crystal & symmetry & case & method & result \\
\hline
Cu2 Pd1 Sc8 & C2/m & - & vdW-DF3-opt2 & average DOS within approximately ±0.4 eV of the Fermi level 1.024 states/eV per atom \\
CoNi2Ga6 & P-3m1 & (10-10) surface, 13.8 Å film & r2SCAN meta-GGA & specific surface energy 1.52 J m-2 \\